First-principles data

Neutral V_Sb in Ba2Zn2AsSbF2 in P4mm (32-atom supercell, referenced to the pure elements) was studied in PBEsol, where its energy of formation equals 1.92 eV. Within HSE06, SrNi2F6 (11-20) in P-31m (slab thickness = 7.8 Å) is found to have a surface energy per unit area of 0.63 J/m^2. Zr substituting for W in C14 Be2W in P63/mmc (1 in 12) was studied in PET-OMat-S (machine-learned potential), where its substitutional energy equals 1.31 eV. Within LDA, SiGe in P4122 is found to have a mean atomic volume of 20.6 Å³/atom. Within PBEsol, Au3Sb2 (0001) in P-3m1 (slab thickness = 8.2 Å) is found to have an average nearest-neighbor distance of 2.745 Å, a separation of the film's two opposite outermost atomic planes of 6.647 Å and a shortest nearest-neighbor distance of 2.721 Å. As_Sb in Zr6IrSb2 in P-62m (8.33% As doping) was studied in BEEF-vdW, where its N(E) within ~0.4 eV of E_F equals 0.841 states/eV per atom. Within r2SCAN, NbMo6 in C2/m is found to have a mean atomic volume of 16.0 Å³/atom. Within HSE06, LaAu2ZnAl2 (11-20) in P-3m1 (slab thickness = 4.4 Å) is found to have a workfunction of 4.15 eV. Neutral V_S (site 4 of 7) in Ta3MoS7Se in R3m (36-atom supercell, referenced to the pure elements) was studied in r²SCAN+D3(BJ), where its energy of formation equals 2.97 eV. Within r2SCAN, NiCu in R-3m is found to have a unit cell dimension a of 2.483 Å and a c lattice constant of 49.01 Å. Within PBEsol, neutral V_Zr in MgZrPdCu in F-43m (32-atom supercell, referenced to the pure elements) is found to have an energy of formation of 2.79 eV. TiPdSi in P-62m was studied in r²SCAN+SOC, where its N(E) within ~0.4 eV of E_F equals 0.571 states/eV per atom.